DFT results

compound	symmetry	case	method	remark	result
α-Ge	-	niobium on a lattice site (NbGe), net spin 1 μB at charge 0 and 2 μB at charge -1	HSE06 + one-dimensional multiphonon theory	other routes probably dominate; such values missed their lab check badly, and real capture can be far faster	direct non-radiative multiphonon capture cross-section for holes at room temperature, defect initially in charge state -1 8.9e-20 cm²; direct non-radiative multiphonon capture cross-section for holes at 150 K, defect initially in charge state -1 2.7e-20 cm²; direct non-radiative multiphonon capture cross-section for holes at 450 K, defect initially in charge state -1 1.6e-19 cm²; hole trapping coefficient at room temperature via direct multiphonon emission, trap charge state -1 prior to capture 1.7e-12 cm³/s; Ea(σp) near 300 K, q = -1 before capture 0.04 eV
elementary step MoOI* + * → MoO* + I* on tetragonal MoSi2(112) with Si termination	-	-	harmonic transition-state theory on optB88-vdW//rev-vdW-DF2	the same calculation in rev-vdW-DF2 missed its lab check on barriers	log10(k1/s⁻¹), forward step, T = 200 °C 7.2; log10(k1/s⁻¹), forward step, T = 300 °C 8.1; log10(k1/s⁻¹), forward step, T = 400 °C 8.7; log10 of the reverse rate coefficient in s⁻¹ per surface site at 300 °C, for unit coverages of the reacting species 10.6
hydroxylated α-cristobalite SiO2(101) with 4.9 single silanols per nm²	-	reaction O-SiH(NMe2)2* + H → O-Si(NMe2)2* + H2 (hydrogen abstraction by a radical; following O-H* + SiH(NMe2)3 → O-SiH(NMe2)2* + HNMe2; the grafted Si is bonded to one O of the surface), 1.63 nm² cell	r2SCAN+rVV10	-	transition-state Bader charge of the reacting Si atom 3.06 e
oxygen vacancy in TiN(001)/m-HfO2(010)/TiN(001) stack (+3.7 O/nm²)	-	4.3 Å from the electrode's outer plane at interface 1, in the monoclinic HfO2, at a site bonded to 4 Hf, 9.4×10¹³ per cm²	LAK	one site in one model; includes a wider rearrangement of the stack; not checked against measurements	defect formation energy at the electrode Fermi level, referenced to O2 molecules 5.64 eV; E_scav of this O onto an interior N site of the electrode, that N pushed towards or into the interface (negative = favourable) 6.91 eV; E_scav(O), this site → pre-existing V_N in the electrode (negative = exothermic) 1.46 eV; energy cost of taking O from this site to the nearer interface (negative = energy gain) 3.37 eV
NiAl	Pm-3m, #221	neutral vacancy on the aluminum sublattice (VAl), rich limits set by the pure elements or spontaneous vacancies, ignoring other compounds	PBEsol on r2SCAN geometries	not checked against measurements; the vacancy reconstructs	defect formation energy (Ni-rich) 0.88 eV; defect formation energy (Al-rich) 2.00 eV
wurtzite AlN with Be on 16.7% of the cation sites and Ge on 16.7% of the cation sites	-	stress-free, one quasi-random Al32Be8Ge8N48 cell	HSE06 hybrid DFT	the same calculation in r2SCAN+rVV10 missed its lab check	ion-clamped dielectric constant perpendicular to c 4.38; high-frequency relative permittivity ε∞ along c 4.55
amorphous HfO2 with 6.7 OH per nm²	-	Cl atom (in C3H7Cl2Si; bonded to Si; one of 2 alike) of reacted Si(nPr)Cl3 (split into C3H7Cl2Si (on O) and Cl (on Hf)), coverage 0.84 per nm²	r2SCAN on r2SCAN+rVV10 geometries	one small patch, and a learned potential made the glass; other products may be lower	initial-state Bader charge of Cl (no core hole) -0.77 e; Bader charge of Cl with the core hole (hole charge included) 0.01 e; core-hole-induced increase in the adsorbate's Bader electron count (overestimates CT) 0.11
AlMe2Cl adsorbed on diamond(100)-(2×1), with one H on each dimer atom	-	coverage 0.99 per nm², intact	CCSD(T)-corrected RPA+rSE//r2SCAN+rVV10	not checked against measurements; the cluster correction is less sure than usual; counts from the monomer, though the vapour can be largely dimers	adsorption energy (negative if bound) -0.39 eV
isolated Pt atom on suspended single-layer h-BN with a V_B defect whose 3 nearest-neighbour atoms are replaced by O	-	-	rev-vdW-DF2 on r2SCAN+rVV10 geometries	not checked against measurements	ΔE‡ for passage through the sheet, relative to the landing site 2.10 eV
rutile TiO2 with 2 Al for Ti and 1 O vacancy in 12 formula units	-	one quasi-random cell, stress-free, space group P1	DFT (PBEsol)	not checked against measurements	wavenumber of the lowest-lying optic mode at the Brillouin-zone centre (35-atom cell, no LO–TO splitting) 46 cm⁻¹; Gamma-point frequency of the top optical branch (35-atom cell, nonanalytic term omitted) 834 cm⁻¹
gas-phase dissociative ionization e⁻ + In(hmds) → In + hmds⁺ (rearranged) + 2 e⁻	-	hmds: bis(trimethylsilyl)amido	r2SCAN-D4//ωB97X-D3(BJ)	not checked against measurements	thermochemical reaction threshold ΔE(0 K) 9.13 eV
(-201) twin plane in monoclinic ZrO2	-	-	r2SCAN meta-GGA	-	nearest-neighbor O-O distance 2.47 Å; smallest O-Zr interatomic separation 2.02 Å; nearest-neighbor Zr-Zr distance 3.21 Å
clean Ru(0001)	-	reaction RuO4 → RuO3* + O* at a full inhibitor layer of butanal (bound by butanal → C4H7O* + ½ H2; 3.8 per nm²), 1.57 nm² cell	r2SCAN+rVV10	the inhibitors move aside, over an unknown barrier	shorter forming-or-breaking Ru-O distance at the TS 2.12 Å; longer active Ru-O distance in the transition state 2.28 Å; reacting Ru-Ru distance at the TS 2.54 Å
single gas-phase pair of neutral Li and Mo atoms	-	lowest electronic state found, spin-unrestricted	scalar-relativistic PBE0	unlike r2SCAN's	2M_S at R = 1.1 Å 1
[Al(C4H3O6)(H2O)3] in water	-	octahedral, singlet, ligand bound by 1 alcohol O and 2 carboxyl O, protonated at alcohol O; ligand, in any protonation state: L-tartrate	ωB97M-V/SMD//B3LYP-D4 with no outer waters	-	IAO charge on Al 1.46 e; intrinsic atomic orbital charge on the L-tartrate ligand -2.09 e; mean net charge per inner-sphere water molecule in the intrinsic atomic orbital basis 0.21 e; max q_IAO(H) 0.452 e
bare Co(0001)	-	reaction C4H9S* + H2O → BuSH + OH* at a full inhibitor layer of butanethiol (bound by BuSH → C4H9S* + ½ H2; 6.1 per nm²), 1.47 nm² cell	r2SCAN+rVV10	this method missed its lab check on layers' densities and losses; a higher saddle may lie on the way	ETS − E(separated reactants) 1.11 eV; largest barrier from a minimum on the path itself 0.94 eV
a-InGaZnO4	-	O atom (bonded to 1 In and 2 Ga; 2.65 Å from the defect) at interstitial H (charge -1; as H on metal; nearest metals Ga at 1.7 Å, Zn at 1.7 Å, Ga at 3.0 Å, In at 3.3 Å and Ga at 3.4 Å)	r2SCAN meta-GGA	not checked against measurements; a learned potential made the glass; the structure isn't a minimum in HSE06; usually not the lowest form at this charge; without the cell's charged background, about 0.2 eV higher per unit of positive charge; with the core hole its sign may differ	O 1s XPS binding energy shift (initial-state approximation) referenced to the mean of all O sites in the defect-free film -0.10 eV; initial-state ΔBE(O 1s) vs. the same atom without the defect -0.20 eV
Be/Ta co-substituted rutile TiO2 (1 Be and 2 Ta per 8 f.u., each replacing one Ti)	-	lowest arrangement found, stress-free, space group Cm, the ideal rutile cell's axes a ≤ b	DFT-LDA	the same calculation in r2SCAN+rVV10 missed its lab check; the rutile cell is partly reconstructed; the cell is polar, so this may be a frozen ferroelectric's response; undoped rutile TiO2 comes out much too soft	soft TO mode frequency for E ∥ a 86 cm⁻¹; soft phonon frequency for polarization along b 112 cm⁻¹; soft-mode wavenumber along c 206 cm⁻¹; soft-mode fraction of the ionic dielectric tensor component ε_ion,aa 0.17; fraction of the b-axis ionic permittivity due to the soft mode 0.70; c-axis soft-mode contribution normalized to the c-axis ionic dielectric constant 0.16
AlN	P63mc	ordered alloy with Zn on 1 of 8 Al sites, wurtzite structure, neutral Al7ZnN8 cell of symmetry P3m1, in tension along [0001], other stresses relaxed	DFT (PBEsol)	not checked against measurements; earlier instabilities weren't tested	ideal tensile strength σ_ideal at the first Cauchy stress maximum 39.6 GPa; nominal tensile strain at the stress maximum 16.2 %; relative change in theoretical tensile strength σth vs. the pure host -3.6 %
reaction Me-amd* → CH3NC(CH3)NCH2* + H* on Al-terminated θ-CuAl2(001)	-	Me-amd: N,N'-dimethylacetamidinate	r2SCAN+rVV10//rev-vdW-DF2	the same calculation in rev-vdW-DF2 missed its lab check	Ea from the adsorbed reactant 1.11 eV
gas-phase dissociative attachment (e + YCl3(C2H4) → C2H4 + YCl3⁻)	-	-	PBE0-D3(BJ)//ωB97X-D3(BJ)	not checked against measurements	thermochemical reaction threshold ΔE(0 K) -0.74 eV
SiC	F-43m	recoiling C atom, bonded to 4 Si, 184-atom cell at 0 K, kicked about 3° off [110], 33° from pointing at a bonded neighbour, on a line that passes 0.2 Å from the C atom 3.1 Å ahead, one trajectory after a recoil of 24.8 eV	r2SCAN molecular dynamics	-	kinetic energy of the primary knock-on atom at 2.25 fs 21.97 eV; kinetic energy of the primary knock-on atom at 3.39 fs 18.33 eV; kinetic energy of the primary knock-on atom at 5.19 fs 12.72 eV; kinetic energy of the primary knock-on atom at 7.29 fs 11.90 eV; kinetic energy of the primary knock-on atom at 11.31 fs 9.74 eV; kinetic energy of the primary knock-on atom at 16.66 fs 5.42 eV
SrAs3	C2/m	r2SCAN structure, axes c < b < a	HSE06 + Boltzmann transport with a constant relaxation time	the same calculation in r2SCAN missed its lab check on Hall coefficients for a constant mean free path; without dispersion, so weakly bound layers or chains may lie too far apart; its Fermi surface is small, so slight doping could change this greatly; this method found a gap on its coarse mesh, which may be false; the mean Hall coefficient's sign depends on the scattering that is assumed; so anisotropic that a polycrystal's value can lie far from the mean	direction-averaged ordinary low-field Hall coefficient RH at 295 K (negative for electrons) -2860 ×10⁻¹⁰ m³/C
H-terminated Si(110) (one H per top Si atom) with 3.2 H per nm² additionally adsorbed	-	removal of one surface atom as SiH2(g), 1.25 nm² cell	r2SCAN+rVV10	not checked against measurements; a rebuilt layer, which a real surface needn't reach; an upper bound	ΔE_rem (minimum over sites found, any ligands supplied by the surface) 3.00 eV